| Compound | Space group | Case | Method | Result |
|---|---|---|---|---|
| CoNi₃Be₄ | Im3̄m | spin-orbit: if heavy | r2SCAN | r2SCAN electron-phonon resistivity at 300 K in the lowest-resistivity direction, including any SOC correction 3.67 μΩ·cm; resistivity anisotropy ρ_max/ρ_min (r2SCAN, with any spin-orbit correction) 1.00; phonon-limited resistivity at 77 K from the Ziman formula (r2SCAN, including any spin-orbit correction) 0.24 μΩ·cm; phonon-limited TCR at 300 K (r2SCAN, including any SOC correction) 0.456 % per K; Drude relaxation time at 300 K (r2SCAN, with any spin-orbit correction) 50.0 fs; r2SCAN plasma energy including any spin-orbit correction 5.17 eV |
| Mg₂ZrN₂ | P3̄m1 | - | r2SCAN | r2SCAN electron-phonon resistivity at 300 K in the lowest-resistivity direction, including any SOC correction 11.92 μΩ·cm |
| Sc₃Zr₂N₅ | Immm | spin-orbit: if heavy | r2SCAN | r2SCAN electron-phonon resistivity at 300 K in the lowest-resistivity direction, including any SOC correction 10.53 μΩ·cm; resistivity anisotropy ρ_max/ρ_min (r2SCAN, with any spin-orbit correction) 1.83; Ziman resistivity ρe-ph at T = 77 K 0.59 μΩ·cm; phonon-limited TCR at 300 K (r2SCAN, including any SOC correction) 0.498 % per K; Drude relaxation time at 300 K (r2SCAN, with any spin-orbit correction) 13.0 fs; r2SCAN plasma energy including any spin-orbit correction 5.37 eV |
| Sc3B3N | C2/m | spin-orbit: if heavy | r2SCAN | r2SCAN electron-phonon resistivity at 300 K in the lowest-resistivity direction, including any SOC correction 33.35 μΩ·cm; resistivity anisotropy ρ_max/ρ_min (r2SCAN, with any spin-orbit correction) 1.80; phonon-limited resistivity at 77 K from the Ziman formula (r2SCAN, including any spin-orbit correction) 1.53 μΩ·cm; phonon-limited TCR at 300 K (r2SCAN, including any SOC correction) 0.505 % per K; Drude relaxation time at 300 K (r2SCAN, with any spin-orbit correction) 21.2 fs; r2SCAN plasma energy including any spin-orbit correction 2.28 eV |
| Nb₄C₃ | R3̄m | spin-orbit: if heavy | r2SCAN | r2SCAN electron-phonon resistivity at 300 K in the lowest-resistivity direction, including any SOC correction 25.19 μΩ·cm; resistivity anisotropy ρ_max/ρ_min (r2SCAN, with any spin-orbit correction) 2.02; phonon-limited resistivity at 77 K from the Ziman formula (r2SCAN, including any spin-orbit correction) 2.73 μΩ·cm; phonon-limited TCR at 300 K (r2SCAN, including any SOC correction) 0.433 % per K; τ_Drude(300 K) 13.1 fs; plasma energy ħω_p (r2SCAN) 3.51 eV |
| Zr2N | I41/amd | spin-orbit: if heavy | r2SCAN | r2SCAN electron-phonon resistivity at 300 K in the lowest-resistivity direction, including any SOC correction 44.62 μΩ·cm; resistivity anisotropy ρ_max/ρ_min (r2SCAN, with any spin-orbit correction) 1.05; phonon-limited resistivity at 77 K from the Ziman formula (r2SCAN, including any spin-orbit correction) 5.89 μΩ·cm; phonon-limited TCR at 300 K (r2SCAN, including any SOC correction) 0.402 % per K; Drude relaxation time at 300 K (r2SCAN, with any spin-orbit correction) 10.0 fs; r2SCAN plasma energy including any spin-orbit correction 3.26 eV |
| CuBe | Pm3̄m | spin-orbit: if heavy | r2SCAN | r2SCAN electron-phonon resistivity at 300 K in the lowest-resistivity direction, including any SOC correction 3.89 μΩ·cm; resistivity anisotropy ρ_max/ρ_min (r2SCAN, with any spin-orbit correction) 1.00; phonon-limited resistivity at 77 K from the Ziman formula (r2SCAN, including any spin-orbit correction) 0.40 μΩ·cm; phonon-limited TCR at 300 K (r2SCAN, including any SOC correction) 0.426 % per K; Drude relaxation time at 300 K (r2SCAN, with any spin-orbit correction) 13.3 fs; r2SCAN plasma energy including any spin-orbit correction 9.73 eV |
| Zr₆Al₃BC₇ | R3m | spin-orbit: if heavy | r2SCAN | r2SCAN electron-phonon resistivity at 300 K in the lowest-resistivity direction, including any SOC correction 23.85 μΩ·cm; resistivity anisotropy ρ_max/ρ_min (r2SCAN, with any spin-orbit correction) 6.96; phonon-limited resistivity at 77 K from the Ziman formula (r2SCAN, including any spin-orbit correction) 2.09 μΩ·cm; temperature coefficient of the phonon-limited resistivity at 300 K 0.486 % per K; Drude relaxation time at 300 K (r2SCAN, with any spin-orbit correction) 21.1 fs; r2SCAN plasma energy including any spin-orbit correction 2.64 eV |
| Ti₅Si₃ | I4/mcm | spin-orbit: if heavy | r2SCAN | r2SCAN electron-phonon resistivity at 300 K in the lowest-resistivity direction, including any SOC correction 37.42 μΩ·cm; resistivity anisotropy ρ_max/ρ_min (r2SCAN, with any spin-orbit correction) 3.24; phonon-limited resistivity at 77 K from the Ziman formula (r2SCAN, including any spin-orbit correction) 7.78 μΩ·cm; phonon-limited TCR at 300 K (r2SCAN, including any SOC correction) 0.387 % per K; Drude relaxation time at 300 K (r2SCAN, with any spin-orbit correction) 12.2 fs; r2SCAN plasma energy including any spin-orbit correction 2.41 eV |
| Sc₂Nb₂AlC₃ | P6₃/mmc | spin-orbit: if heavy | r2SCAN | r2SCAN electron-phonon resistivity at 300 K in the lowest-resistivity direction, including any SOC correction 35.30 μΩ·cm; resistivity anisotropy ρ_max/ρ_min (r2SCAN, with any spin-orbit correction) 4.04; phonon-limited resistivity at 77 K from the Ziman formula (r2SCAN, including any spin-orbit correction) 8.50 μΩ·cm; phonon-limited TCR at 300 K (r2SCAN, including any SOC correction) 0.368 % per K; Drude relaxation time at 300 K (r2SCAN, with any spin-orbit correction) 7.1 fs; r2SCAN plasma energy including any spin-orbit correction 3.81 eV |
| MgAg₃ | P6₃/mmc | spin-orbit: if heavy | r2SCAN | r2SCAN electron-phonon resistivity at 300 K in the lowest-resistivity direction, including any SOC correction 2.75 μΩ·cm; resistivity anisotropy ρ_max/ρ_min (r2SCAN, with any spin-orbit correction) 1.31; phonon-limited resistivity at 77 K from the Ziman formula (r2SCAN, including any spin-orbit correction) 0.61 μΩ·cm; phonon-limited TCR at 300 K (r2SCAN, including any SOC correction) 0.352 % per K; τ_Drude(300 K) 23.0 fs; plasma energy ħω_p (r2SCAN) 8.07 eV |
| Pd₂AgCd | I4/mmm | spin-orbit: if heavy | r2SCAN | r2SCAN electron-phonon resistivity at 300 K in the lowest-resistivity direction, including any SOC correction 1.72 μΩ·cm; resistivity anisotropy ρ_max/ρ_min (r2SCAN, with any spin-orbit correction) 1.44; phonon-limited resistivity at 77 K from the Ziman formula (r2SCAN, including any spin-orbit correction) 0.41 μΩ·cm; phonon-limited TCR at 300 K (r2SCAN, including any SOC correction) 0.350 % per K; τ_Drude(300 K) 49.7 fs; plasma energy ħω_p (r2SCAN) 6.74 eV |